DFT results

MgSn2ZnO4 (P4mm) was studied in PBE+D3(BJ), where its volume equals 14.6 Å³ per atom.